the reaction CH2CHC(CCH)CHC* + O* → CHCHC(CCH)CHC* + OH* on the Ru(10-15) surface was studied in harmonic transition-state theory on rev-vdW-DF2 (remark: this method missed its lab check on barriers), where its log10 of the site-normalized forward rate constant in s⁻¹ at unit coverages, 200 °C equals -3.7, its log10 of the site-normalized forward rate constant in s⁻¹ at unit coverages, 300 °C equals -0.7, its log10 of the site-normalized forward rate constant in s⁻¹ at unit coverages, 400 °C equals 1.4 and its common logarithm of the rate constant of the back reaction in s⁻¹ per site, at 300 °C and unit coverages equals 2.0.